DFT results

| Crystal | System | Method | Remark | Result |
|---|---|---|---|---|
| a-HfAl2O5 | reaction Hf-O + H2 → Hf-H + H-O of one molecule with one Hf-O bond, reacting Hf–O bond of 2.09 Å, one selected for a low-lying TS, attacked Hf 6-fold coordinated by O, leaving O with 2 Al and 1 Hf neighbours at 99° and 111° to the bond, product state | r²SCAN+rVV10 | a learned potential made the glass; other bonds change too; the attacked bond doesn't fully break | Hf···O separation of the attacked centre and the leaving atom 2.32 Å; Hf–H distance (attacked atom to the molecule's attacking atom) 2.10 Å; H···H distance (attacking atom of the molecule to transferred atom) 1.92 Å; separation between the departing oxygen and the hydrogen being transferred 0.97 Å |
| amorphous HfSiO4 | reaction Hf-O + CH3OH → Hf-OCH3 + H-O of one molecule with one Hf-O bond, at one 2.19 Å bond picked as typical, with the attacked Hf bonded to 7 O, and the leaving O to 1 Si and 2 Hf at angles of 87° and 136° to the bond, with the molecule beside it, before it reacts | r²SCAN+rVV10 | a learned potential made the glass; other bonds change too | Hf···O separation of the attacked centre and the leaving atom 2.18 Å; distance between the attacked Hf and the O of the molecule 5.60 Å; O(molecule)–H(transferred) distance 0.98 Å; separation between the departing oxygen and the hydrogen being transferred 7.06 Å |